Calculated properties

crystal, theory, remark, Ti-As bond distance to the departing ligand in the reactant complex [Å], sum of Wiberg-Mayer bond orders to the leaving ligand, "q_Bader(LG), reactant (LG = leaving group) [e]", D_e to unrelaxed fragments [kJ mol⁻¹]
gas-phase reaction Ti(OMe)4(AsH3) → Ti(OMe)4 + AsH3, PBE0-D3(BJ), a ligand is only loosely held, 3.836, 0.02, 0.01, 17